crystal  space group  method  result
AlNb3(AsO4)6  R3  r2SCAN meta-GGA  15 component of the elastic stiffness tensor in Voigt notation 1.6 GPa
NbCu2KS4  Ama2  r2SCAN meta-GGA  11 component of the elastic stiffness tensor in Voigt notation 41.7 GPa; 12 component of the elastic stiffness tensor in Voigt notation 12.8 GPa; 13 component of the elastic stiffness tensor in Voigt notation 10.0 GPa; 22 component of the elastic stiffness tensor in Voigt notation 33.2 GPa; 23 component of the elastic stiffness tensor in Voigt notation 11.2 GPa; 33 component of the elastic stiffness tensor in Voigt notation 91.6 GPa
defect chalcopyrite In2HgTe4  -  r2SCAN+rVV10 and r2SCAN  16 component of the elastic stiffness tensor in Voigt notation 0.1 GPa
GdY7O12  I212121  r2SCAN and HSE06  44 component of the elastic stiffness tensor in Voigt notation 73.0 GPa; 55 component of the elastic stiffness tensor in Voigt notation 73.6 GPa; 66 component of the elastic stiffness tensor in Voigt notation 73.6 GPa
Li2SrSiO4  P3121  r2SCAN meta-GGA  11 component of the elastic stiffness tensor in Voigt notation 170 GPa; 12 component of the elastic stiffness tensor in Voigt notation 53.6 GPa; 13 component of the elastic stiffness tensor in Voigt notation 55.1 GPa; 33 component of the elastic stiffness tensor in Voigt notation 202 GPa; 44 component of the elastic stiffness tensor in Voigt notation 63.4 GPa; 14 component of the elastic stiffness tensor in Voigt notation 8.3 GPa
MgLa6Ge2Se14  P3  r2SCAN+rVV10 and r2SCAN  11 component of the elastic stiffness tensor in Voigt notation 93.8 GPa; 12 component of the elastic stiffness tensor in Voigt notation 34.7 GPa; 13 component of the elastic stiffness tensor in Voigt notation 42.4 GPa; 33 component of the elastic stiffness tensor in Voigt notation 89.6 GPa; 44 component of the elastic stiffness tensor in Voigt notation 34.0 GPa; 14 component of the elastic stiffness tensor in Voigt notation -1.4 GPa
WGd2O6  P2_12_12_1  r2SCAN and HSE06  11 component of the elastic stiffness tensor in Voigt notation 233 GPa; 12 component of the elastic stiffness tensor in Voigt notation 103 GPa; 13 component of the elastic stiffness tensor in Voigt notation 109 GPa; 22 component of the elastic stiffness tensor in Voigt notation 228 GPa; 23 component of the elastic stiffness tensor in Voigt notation 93.3 GPa; 33 component of the elastic stiffness tensor in Voigt notation 213 GPa
BaZnF4  Cmc21  r2SCAN meta-GGA  11 component of the elastic stiffness tensor in Voigt notation 139 GPa; 12 component of the elastic stiffness tensor in Voigt notation 44.9 GPa; 13 component of the elastic stiffness tensor in Voigt notation 67.5 GPa; 22 component of the elastic stiffness tensor in Voigt notation 76.8 GPa; 23 component of the elastic stiffness tensor in Voigt notation 35.1 GPa; 33 component of the elastic stiffness tensor in Voigt notation 84.9 GPa